Simulation summary

| compound | theory | remark | ΔE_form (ref. CH4(g) and H2(g)) [eV] |
|---|---|---|---|
| adsorbed CH2CHCCH2 on Rh(211) | r2SCAN+rVV10//rev-vdW-DF2 | the same calculation in rev-vdW-DF2 missed its lab check; the slab's lower magnetic state isn't used | 3.18 |